First-principles data

Compound & Space group & Case & Method & Remark & Surface energy [J m-2] \\
\hline
ZrAuIn & P63mc & (11-20) surface, 6.9 Å film & r2SCAN+SOC & doubtful: it includes the strain energy of another functional's geometry & 1.6 \\